First-principles data

B3LYP-D4/C-PCM run on first transition state in the aqueous cleavage of the As-O bond of As(OH)2-OAs(OH)2 (a cluster model of the native oxide of a III-V compound of As) by OH⁻, 3 further explicit waters, etchant at 1 mol/L, associative path; at this point: As-O forms finished: As-O bond distance (bond to the leaving group) = 1.853 Å, magnitude of the imaginary frequency ν‡ = 69 cm^-1, As···O distance for the bond being formed = 2.548 Å, angle between the incoming and leaving groups at the reaction center = 165 deg
r2SCAN on r2SCAN+rVV10 geometries run on Ru(0001), with a quarter layer of O in hcp hollows (2×2), reacted CF (split into CO (with O from the slab, on Ru) and F (on Ru)), coverage 0.99 per nm² (remark: other products may be lower) finished: work function of the adsorbate-covered surface = 5.57 eV
HSE06 run on an O vacancy near the interface of orthorhombic Hf0.5Zr0.5O2(100) on amorphous Al2O3, 0.0 Å into the amorphous Al2O3 from interface 1, at a site bonded to 2 Al + 1 Hf + 1 Zr, Fermi level at the VBM of orthorhombic Hf0.5Zr0.5O2, against O2 molecules (remark: one site in one model; not checked against measurements) finished: defect formation energy in charge state +1 = 1.81 eV, defect formation energy in charge state 0 = 6.30 eV, defect formation energy in charge state -1 = 11.59 eV, defect formation energy in charge state -2 = 17.33 eV
scalar-relativistic CCSD(T) run on an isolated pair of neutral Be and S atoms, lowest electronic state found, relative to the separate atoms (remark: not checked against measurements; less sure, as one determinant describes the pair poorly) finished: interaction energy at a separation of 0.07 Å = 8351.2 eV